First-principles data

Crystal  Symmetry  Method  Result
triclinic Sr(HSeO3)2  P-1, #2  r2SCAN+rVV10  elastic constant (C44) 11.9 GPa; elastic constant (C55) 21.4 GPa; elastic constant (C66) 29.0 GPa; elastic constant (C14) -2.1 GPa; elastic constant (C15) 3.2 GPa; elastic constant (C16) 3.8 GPa
triclinic FeIrO5  P-1, #2  r2SCAN+U  elastic constant (C44) 76.9 GPa; elastic constant (C55) 84.1 GPa; elastic constant (C66) 64.5 GPa; elastic constant (C14) 2.6 GPa; elastic constant (C15) -18.2 GPa; elastic constant (C16) 2.1 GPa
triclinic C10H22O2Sn  P-1, #2  r2SCAN+rVV10  elastic constant (C45) 1.4 GPa; elastic constant (C46) -1.6 GPa; elastic constant (C56) 1.5 GPa
triclinic C10H9ClN4S  P-1, #2  r2SCAN+rVV10  elastic constant (C24) 3.9 GPa; elastic constant (C25) -0.9 GPa; elastic constant (C26) -0.5 GPa; elastic constant (C34) 7.6 GPa; elastic constant (C35) 5.2 GPa; elastic constant (C36) -0.3 GPa
monoclinic SnGe2F6  C2/c, #15  r2SCAN+rVV10  elastic constant (C44) 8.3 GPa; elastic constant (C55) 5.6 GPa; elastic constant (C66) 1.8 GPa; elastic constant (C15) 3.7 GPa; elastic constant (C25) 1.8 GPa; elastic constant (C35) 4.2 GPa
AgCuIn2S4  I-42m  r2SCAN  elastic constant (C11) 84.9 GPa; elastic constant (C12) 62.1 GPa; elastic constant (C13) 57.8 GPa; elastic constant (C33) 80.6 GPa; elastic constant (C44) 29.2 GPa; elastic constant (C66) 32.5 GPa
monoclinic Ba6Pd2Au  C2/m, #12  r2SCAN+rVV10  elastic constant (C44) 5.3 GPa; elastic constant (C55) 6.3 GPa; elastic constant (C66) 7.7 GPa; elastic constant (C15) 2.6 GPa; elastic constant (C25) 1.4 GPa; elastic constant (C35) 4.2 GPa
orthorhombic Ta3Nb2W  Imma, #74  r2SCAN  elastic constant (C11) 282 GPa; elastic constant (C12) 162 GPa; elastic constant (C13) 183 GPa; elastic constant (C22) 295 GPa; elastic constant (C23) 160 GPa; elastic constant (C33) 283 GPa
monoclinic NbMn2P12  C2/c, #15  r2SCAN  elastic constant (C46) 11.4 GPa
monoclinic FeGaF5  C2/m, #12  r2SCAN+U  elastic constant (C46) -3.2 GPa
monoclinic Mg7In3  C2/m, #12  r2SCAN  elastic constant (C46) 0.4 GPa
cubic MoMnFeAl  F-43m, #216  r2SCAN  elastic constant (C11) 228 GPa; elastic constant (C12) 111 GPa; elastic constant (C44) 125 GPa